Compound	Case	Method	Remark	¹⁷O quadrupolar coupling constant C_Q [MHz]	Electric field gradient asymmetry parameter
amorphous InGaZnO4 of low density (5.24 g/cm³)	O atom (bonded to 1 In and 2 Ga; 3.72 Å from the defect) at interstitial H (charge -1; as a hydroxyl; nearest metals Zn at 2.5 Å, In at 2.5 Å, In at 2.6 Å, Zn at 2.6 Å and In at 3.6 Å)	DFT (r2SCAN)	such values missed their lab check; a learned potential made the glass; metals trap two of the electrons, and in HSE06 such forms are almost never as stable as charge +1; includes a lasting rearrangement of the glass	-5.38	0.82